Computed values

IGZO (P2/m), Ga-site Hg, no cation disorder, net spin moment per supercell 0 μB in charge state +1 and 1 μB in charge state 0; HSE06 + one-dimensional multiphonon theory (remark: other routes probably dominate; such values missed their lab check badly, and real capture can be far faster); electron trapping cross-section at room temperature, direct multiphonon mechanism, trap charge +1 before capture: 8.8e-22 cm²; electron trapping cross-section at 150 K, direct multiphonon mechanism, trap charge +1 before capture: 9.9e-23 cm²; electron trapping cross-section at 450 K, direct multiphonon mechanism, trap charge +1 before capture: 1.1e-20 cm²; electron capture coefficient Cn at room temperature by direct multiphonon capture, initial charge state +1: 2e-14 cm³/s; thermal activation energy of σn near 300 K, electron capture at q = +1: 0.14 eV
Si2ON2 (Cmc21), interstitial Co; hybrid DFT (HSE06) (remark: a lower state may be missing; a charge may not be stable; the carriers may be the host's own; this method missed its lab check); lowest thermodynamically stable charge state: -3 e
bare Mo(110), reaction Ru(tmm)(CO)3 → C7H5O3Ru* + H* (by C-H scission; Ru(tmm)(CO)3 = tricarbonyl(trimethylenemethane)ruthenium) at a full inhibitor layer of acetylacetone (enol) (bound by Hacac → C5H7O2* + ½ H2; 3.3 per nm²), less one molecule per cell,, 1.54 nm² cell, gas at 10 Pa; transition-state theory on rev-vdW-DF2//r2SCAN+rVV10 (remark: not checked against measurements; with estimated vibrations); Arrhenius activation energy for reaction from the adsorbed state (250 °C): 0.81 eV; common logarithm of the forward reaction rate coefficient (per second, from the adsorbed state) at 250 °C: 5.3; log10 of the rate constant of the reverse reaction in s⁻¹ at 250 °C: 2.5; log10 of the reactive sticking coefficient at 250 °C: -8.5
Ir(100) slab, initially bare, with H surface coverage of 27.2 atoms per square nanometre, surface unit cell of 1.18 nm²; r2SCAN+rVV10 (remark: from a provisional projection); bond-averaged H-Ir ICOHP for added H atoms with Ir coordination number 2: -2.16 eV; mean BO(H–Ir) by ICOBI, added H bonded to 2 Ir: 0.30
amorphous mixed oxide of indium, gallium and zinc in the atomic proportions 1:3:6, In atom (bonded to 6 O; 3.50 Å from the defect) at interstitial H (charge -1; as H on metal; nearest metals Ga at 1.7 Å, Zn at 1.8 Å, Ga at 2.2 Å, Ga at 2.6 Å and In at 3.5 Å); HSE06 on r2SCAN geometries (remark: such values missed their lab check, which had only other elements; a learned potential made the glass; usually not the lowest form at this charge); indium-115 quadrupolar coupling C_Q: -316 MHz
gaseous Si(iPr)3⁻, singlet, anion of: triisopropylsilicon; ωB97X-D3(BJ); stockholder (Hirshfeld) charge on Si: -0.08 e; least positive Hirshfeld charge on one isopropyl ligand: -0.31 e; most positive Hirshfeld charge on one isopropyl ligand: -0.30 e
cubic rhenium trioxide, at the r2SCAN equilibrium geometry; hybrid DFT (HSE06); specific Sharvin conductance, (001) plane: 0.498 ×10¹⁵ S/m²; specific Sharvin conductance, (110) plane: 0.589 ×10¹⁵ S/m²; specific Sharvin conductance, (111) plane: 0.615 ×10¹⁵ S/m²
initially bare Ge(100), with buckled dimers (p(2×2)), after adsorbing 12.5 F per nm², reaction HF(g) → F(surface) + 1/2 H2(g), 1.28 nm² cell; HSE06//r2SCAN+rVV10 (remark: r2SCAN+rVV10 missed its lab check on metals; a rebuilt layer, which a real surface needn't reach); integral reaction energy at this coverage, averaged from zero coverage: -0.52 eV
CHCHCHCHCH adsorbed on Cu(111); RPBE//rev-vdW-DF2 (remark: the same calculation in rev-vdW-DF2 missed its lab check); ΔE_form (ref. CH₄(g) and H₂(g)): 8.57 eV
h-boron nitride, complex formed by H in an interstitial position and a B-on-N antisite defect, expt. lattice, q = -1, sym. Cs; RPBE; shortest B–H bond length at the defect: 1.217 Å
one CH₄ molecule on free-standing graphene with a 10-atom vacancy cluster (two fused rings) edged by 8 C-H groups (one H per rim carbon); transition-state theory on HSE06-D3(BJ) on r2SCAN+rVV10 geometries (remark: not checked against measurements; rough, by a factor of ten or more; no tunnelling); log10(k/s⁻¹) for crossing the permeation barrier, per pore, from the gas at 1 bar and 25 °C: -3.9; log10(k/s⁻¹) for crossing the permeation barrier, per pore, from the gas at 1 bar and 400 °C: 2.1
H_i near the Si₃N₄/GaN interfaces (polar faces of GaN), defect bound to 1 N at q = +1 and to 1 Si at q = -1, located in amorphous Si₃N₄ 2.5 Å from interface 2 with N-polar (0001̄) GaN; TASK (remark: one site in one model; shallow levels aren't counted; its depth differs with its charge); stable charge state at the VBM of GaN: 1 e; equilibrium charge state with EF at the conduction band edge of GaN: -1 e
SiH₂CH₃(a) → CH₃(a) + SiH₂(a) at the Si-terminated TaSi₂(101̄2) surface; optB88-vdW//rev-vdW-DF2 (remark: the same calculation in rev-vdW-DF2 missed its lab check); energy barrier for the surface reaction from the adsorbed initial state: 0.94 eV
the reaction Ru(cymene)(chd)* → Ru(cyclo[CH2CHCHCHCHCH])(cymene)* + H* on Ru(10-11), chd: 1,3-cyclohexadiene, cymene: p-cymene; harmonic transition-state theory on RPBE//rev-vdW-DF2 (remark: a lower path, on which other bonds change too, may exist); common logarithm of the rate constant of the back reaction in s⁻¹ per site, at 300 °C and unit coverages: -8.4; log10 of the probability of reaction per surface impingement from the gas at 300 °C: -13.9
C2H2 adsorbed on β-Si3N4(0001) with 6.0 NH2 and 6.0 NH per nm², coverage 0.67 per nm², intact; ωB97M-V//r2SCAN+rVV10 (remark: not checked against measurements); adsorbate binding energy Eb (more negative = stronger binding): -0.27 eV
coincidence interface of W(110) with Al-terminated α-Al2O3(0001), near-coincidence 11:4 cell, rotated through 7.1°, Al₂O₃ layer under 3% and -3.4% in-plane strain; r2SCAN+rVV10 (remark: not checked against measurements; an idealized interface; the partner is strained, as a thick film wouldn't be); W_sep, cleavage plane in W behind its interfacial layer: 7.54 J/m^2
3-layer stack of InSe in AbbA BccB CbbC stacking, stacking sequence read from the bottom up, capital letters denote anions; r2SCAN+rVV10 (remark: not checked against measurements); average electrostatic potential at the atoms of layer 2 relative to those of layer 1 (layers numbered from the bottom): 10.8 mV; interlayer electron transfer from layer 1 up to layer 2: 0.24 ×10¹² cm⁻²; average electrostatic potential at the atoms of layer 3 relative to those of layer 2 (layers numbered from the bottom): -12.7 mV; interlayer electron transfer from layer 2 up to layer 3: 0.09 ×10¹² cm⁻²
gas-phase reaction AgMe → Ag + Me; PBE0-D3(BJ); bond dissociation enthalpy, ΔH_298: 173.8 kJ/mol; entropy change of the reaction at 298 K and 1 bar: 114 J/(mol K)
L12 TiRh₃; hybrid DFT (HSE06) (remark: not checked against measurements); total Fermi surface area, summed over both spins: 39.0 Å⁻²; Fermi velocity averaged over the Fermi surface: 6.83 ×10⁵ m/s; N(EF): 0.571 states/(eV atom)
gas-phase abstraction Ru(PhEt)(chd) + CH3 → Ru(cyclo[CH2CHCHCHCHCH])(PhEt) + CH4, PhEt: ethylbenzene, chd: 1,3-cyclohexadiene; transition-state theory with Eckart tunneling on r2SCAN-D4//ωB97X-D3(BJ) (remark: not checked against measurements); log10 k at 100 °C (high-pressure limit, k in cm³ molecule⁻¹ s⁻¹): -16.2; log10 k at 200 °C (high-pressure limit, k in cm³ molecule⁻¹ s⁻¹): -15.7; log10 k at 300 °C (high-pressure limit, k in cm³ molecule⁻¹ s⁻¹): -15.3; log10 k at 400 °C (high-pressure limit, k in cm³ molecule⁻¹ s⁻¹): -15.0
individual F atom on the (111) surface of Ni; RPBE (remark: not checked against measurements); adsorption energy relative to the free atom (negative = bound): -3.694 eV
P42/nmc tetragonal ZrO₂, Er on 12.5% of cation sites, compensating O vacancies on 3.12% of O sites, 0 GPa, Zr₂₈Er₄O₆₂ quasirandom supercell, single configuration; DFT (LDA) (remark: not checked against measurements); mean optical dielectric constant: 5.42
reaction Al(CH3)2(Cp)* → Al(CH3)2* + (Cp)* on Al-terminated γ-TiAl(110); r2SCAN+rVV10//rev-vdW-DF2 (remark: this method puts whole depositions too far uphill; the slab's lower magnetic state isn't used); reaction energy with each species adsorbed separately: 0.07 eV
non-crystalline Ga-Zn oxide of metal composition Ga:Zn = 1:5, Ga atom (neighbours O at 1.80, 1.82, 1.83 and 1.93 Å; nearest metal Zn at 3.00 Å; 4.48 Å from the defect) at an O vacancy (charge +1; the missing O was bonded to 5 Zn; nearest metals Zn at 2.2 Å, Zn at 2.2 Å, Zn at 2.3 Å, Zn at 2.4 Å and Zn at 2.7 Å); LAK on r2SCAN geometries (remark: a learned potential made the glass; it may ionize in a larger cell; this form is never the stable one in HSE06); s-like net spin within the atom's PAW radius: 0.002 electrons; atomic p spin population (PAW sphere): 0.003 electrons; nd↑ − nd↓ in the atom's PAW sphere: 0.001 electrons
SiCl4 adsorbed on bare tetragonal W2N(001), of the β-Mo2N type, coverage 0.68 per nm², intact; r2SCAN+rVV10 (remark: the surface is metastable, as it has a lower form; at best metastable, as a reacted form is lower in r2SCAN+rVV10; a bond of the surface opens); deformation energy of the surface: 1.24 eV; adsorbate distortion energy: 3.17 eV; ΔE_int of the deformed adsorbate and slab: -6.84 eV; nonlocal dispersion component of E_ads: -0.60 eV; ΔZPE_ads: 0.02 eV; highest harmonic wavenumber of the adsorbate: 943 cm^-1
gas-phase dissociation Ni(CO)2(NCMe)⁻ → Ni(CO)(NCMe)⁻ + CO, NCMe: acetonitrile; ωB97M-V//ωB97X-D3(BJ) (remark: not checked against measurements; the double hybrid and the other functionals disagree); dissociation energy at 0 K: 0.95 eV
(101) face of alpha-cristobalite SiO₂ carrying 4.9 hydroxyls per square nanometre as single silanols, surface O atom (bonded to Si, and to Hf of the adsorbate; 0.3 Å below the adsorbate-free surface's top heavy atom) beside the adsorbed product of the step O-H* + HfI4 → O-HfI3* + HI, adsorbed at an areal density of 0.61/nm²; HSE06 ΔSCF on r2SCAN+rVV10 geometries (remark: its lab check passed, but had no case like this; the product may have lower forms); oxygen 1s ionisation energy referred to the adsorbate-free surface's vacuum level after calibration against a single measured line: 537.11 eV; O 1s core-level shift with respect to the substrate line: -0.84 eV
intermediate of the gas-phase oxidative addition MoCp(CO)(NO) + CH4 → MoH(CH3)Cp(CO)(NO), spin multiplicity 1, containing both the breaking and the forming bonds; ωB97X-D3(BJ); distance between the C and H atoms whose bond is broken in the reaction: 1.13 Å; carbon-hydrogen bond order from Mayer analysis for the bond that the reaction breaks: 0.84; Mo–C distance (bond formed in the reaction): 2.64 Å; Mayer bond order of the Mo–C bond formed in the reaction: 0.24; Mo–H distance (bond formed in the reaction): 2.00 Å; Mayer bond order of the Mo–H bond formed in the reaction: 0.16
gas-phase reaction AlMe2(OtBu) → AlMe(OtBu) + Me; r2SCAN-D4//PBE0-D3(BJ) (remark: not checked against measurements); bond dissociation enthalpy, ΔH_298: 318.4 kJ/mol
gas-phase reaction RuF⁻ → Ru⁻ + F; ωB97M-V//ωB97X-D3(BJ) (remark: not checked against measurements; unsure, as CCSD(T) disagrees; includes a large, rough spin-orbit shift; an atom's spin-orbit lowering may be too small); dissociation energy at 0 K: 4.73 eV
monolayer WSe₂ with an adsorbed Cu_6 cluster, lowest-lying isomer found, unreacted with the support; r2SCAN+rVV10 (remark: this method missed its lab check); Eb = [n E_adatom/slab − E_cluster/slab − (n − 1) E_slab]/n: 1.23 eV; reaction energy for cluster(N) → cluster(N−1) + isolated adatom, all adsorbed: 2.07 eV; excess energy per atom relative to the bulk metal: 1.59 eV; per-atom atomization energy of the supported cluster, to free atoms and the bare surface: 2.55 eV; ΔE of fission into supported clusters of size 4 and 2: 2.63 eV; ΔE of fission into supported clusters of size 3 and 3: 3.02 eV
fcc Rh Σ3 (11 11 1̄)/(115) [11̄0] asymmetric tilt grain boundary; DFT (r2SCAN); distance from the centre of the largest interstitial void to the nearest atomic nucleus: 2.10 Å